- Zn3HgMgTe5 (space group Cm, monoclinic), neutral antisite Mg on the Zn sublattice (Mg_Zn) (site 2 of 3), 30-atom cell, μ_i = μ_i(pure element): PBEsol formation energy -0.86 eV
- Mn2EuAs2 (space group P-3m1, trigonal), neutral Eu vacancy (V_Eu), 30-atom cell, μ_i = μ_i(pure element): PET-OMat-S (machine-learned potential) formation energy 2.98 eV
- CdZnCu4Ge2Se8 (space group Amm2, orthorhombic): AM05 ΔH_f -0.33 eV/atom
- Sn3InIr2Ca2 (space group Cm, monoclinic), (010) facet, 10.8 Å thick: HSE06 work function φ 4.06 eV
- Ga2CuAgSe4 (space group I-4, tetragonal): HSE06 B_0 60 GPa
- Rh4Sc3YTe4 (space group P-43m, cubic): mBEEF volume per atom 20.8 Å³ per atom
- MgRhPdZn (space group F-43m), (110) surface, 4.3 Å film: HISS+SOC (remark: doubtful: it includes the strain energy of another functional's geometry) γ_surf 1.52 J/m^2
- AlCoRuTi (space group F-43m, cubic), (110) facet, 10.4 Å thick: r2SCAN+rVV10 γ_surf 3.06 J/m^2
- Cd2Cu2Ba2S5 (space group C2/m, monoclinic), Zn replacing Cu (Zn_Cu), 1 out of 6: r2SCAN+rVV10 substitutional energy 0.39 eV
- SrS3 (space group Aea2, orthorhombic), (010) facet, 4.0 Å thick: r2SCAN γ_surf 0.35 J/m^2
- AgPdSr2, (110) thin film, approximately 13 Å thick: PBEsol work function φ 2.54 eV
- Ni2CoSe4 (space group C2/m, monoclinic), (001) facet, 5.3 Å thick: HSEsol (remark: doubtful: it includes the strain energy of another functional's geometry) γ_surf 0.90 J/m^2
- CuPtBa2 (space group R3m, rhombohedral): r2SCAN+SOC DOS within ~0.4 eV of E_F 0.702 states/eV per atom
- CdGeO3 (space group C2/c, monoclinic): r2SCAN calculated band-gap energy 2.18 eV
- Zr2Te (space group C2/m, monoclinic), neutral Zr vacancy (V_Zr) (next to 5 Te and 8 Zr), Zr-rich limit, 36-atom supercell: r2SCAN formation energy 1.46 eV
- Mn2TaTi3 (space group P4/mmm, tetragonal), (101) facet, 11.3 Å thick: r2SCAN γ_surf 1.91 J/m^2
- HgCu2SiSe2Te2 (space group Fmm2, orthorhombic), (110) facet, 11.8 Å thick: PBEsol γ_surf 0.48 J/m^2
- L12 Rh3Ta: vdW-DF3-opt2 DOS within ~0.4 eV of E_F 0.629 states/eV per atom
- Zn6MgSe5Te2 (space group R3m, rhombohedral), neutral Te vacancy (V_Te) (next to 4 Zn), 42-atom cell, μ_i = μ_i(pure element): AM05 (remark: doubtful: it includes the strain energy of another functional's geometry) formation energy 2.81 eV
- RhTi2Si2 (space group P4/mbm, tetragonal), (100) facet, 9.1 Å thick: r2SCAN+SOC γ_surf 2.35 J/m^2
- PdBa2PH (space group P2_1/m, monoclinic): AM05 calculated E_g^dir 0.563 eV
- Sn3Mn2O8 (space group C2/m, monoclinic): PBEsol DOS within ~0.4 eV of E_F 0.078 states/eV per atom, spin polarization P close to the Fermi level 87.99 %, maximum local spin moment 4.145 Bohr magnetons
- Zr6CoSe2 (space group P31m), neutral Zr vacancy (14-fold site), 27-atom cell: PBEsol DOS within ~0.4 eV of E_F 0.791 states/eV per atom
- RaPo (space group Fm-3m, cubic), (001) facet, 14.6 Å thick: WC (remark: doubtful: it includes the strain energy of another functional's geometry) γ_surf 0.25 J/m^2
- HfZrAuAg (space group P4mm), (110) surface, 12.2 Å film: PBEsol DOS within ~0.2 eV of E_F 0.662 states/eV per atom
- Sn2Sc6O (space group P-3m1, trigonal), (0001) facet, 20.4 Å thick: LDA calculated band-gap energy 0.00 eV
- Y5Rh2Pd (space group Fmmm), neutral Pd vacancy, 32-atom cell: r2SCAN+rVV10 DOS within ~0.4 eV of E_F 0.823 states/eV per atom
- Sn2Sc2Mg (space group P4/mbm, tetragonal): WC DOS within ~0.4 eV of E_F 0.526 states/eV per atom
- ordered Hg0.6Zn0.4Te (space group Imm2, orthorhombic), (100) facet, 8.9 Å thick: r2SCAN calculated E_g^dir 1.288 eV
- NiHf6Si2 (space group P-62m, hexagonal): r2SCAN+SOC DOS within ~0.4 eV of E_F 0.789 states/eV per atom
- Hg2PCl2 (space group C2/m, monoclinic), Al replacing Hg (Al_Hg) (next to 1 Cl and 1 P), 1 out of 12: LDA (remark: doubtful: it includes the strain energy of another functional's geometry) substitutional energy -1.72 eV
- VSr2N3 (space group C2/c, monoclinic), (001) facet, 12.2 Å thick: r2SCAN+rVV10 E_vac − E_CBM 2.07 eV